PdPtFe<sub>2</sub> (I4/mmm, No. 139) by PET-OMat-S (machine-learned potential) → bulk modulus 165 GPa
NbTaTiC<sub>3</sub> (I4mm, No. 107), uniaxially strained by +0.5% along [110] by DFT-PBE → volume 11.0 Å³ per atom
LiOH (P4/nmm), +2% biaxial strain in the (001) plane, other dimensions held by HSE06@PBE → calculated smallest direct gap 6.075 eV
Zn<sub>2</sub>CdCaO<sub>4</sub> (Amm2, No. 38), +1.5% equibiaxial strain in (010) by DFT-PBEsol → longest distance from Zn to its first shell of neighbours 2.025 Å, strain normal to the (010) plane -1.969 %
Cu6AlGa (Pmm2) by PBE+D3 → calculated band gap 0.00 eV
TiFeLa<sub>2</sub>O<sub>6</sub> (Fm-3m, No. 225) by DFT-HSE06 → calculated band gap 0.00 eV
SnGeSb<sub>4</sub>Se<sub>8</sub> (Cm, No. 8) by PET-OMat-S (machine-learned potential) (remark: without LO-TO splitting) → top optical phonon 205 cm⁻¹
SiC (silicon carbide) (P-6m2, No. 187) by PBE+D2 (remark: doubtful: it includes the strain energy of another functional's geometry) → energy relative to the P63/mmc structure 665.8 meV/atom
LiGaO<sub>2</sub> (lithium gallate) (Pna2<sub>1</sub>, No. 33) by DFT-PBEsol → energy of formation -2.10 eV per atom
CuGaCd (Pmmm) by DFT-PBEsol → lattice constant a 2.773 Å, lattice constant b 4.121 Å, lattice constant c 4.604 Å, density 7.753 g/cm³, mean distance to the nearest neighbour 2.552 Å, shortest distance from Cu to its first shell of neighbours 2.484 Å
kesterite-type ZnCu<sub>2</sub>SiTe<sub>4</sub> by PBE+D3 → calculated smallest direct gap 0.566 eV [expt.: ZnCu2SiTe4 (stannite, I-42m): band gap = 1.47 eV (300 K, direct)]
Mn<sub>2</sub>Li<sub>2</sub>PAs (P4mm, No. 99) by DFT-PBE → energy of formation -0.57 eV per atom